First-principles data

## BeAl₂SiN₄ (#121), Zn_Al, site fraction 1/16
SevenNet-0 (machine-learned potential) results
energy of substitution: 3.51 eV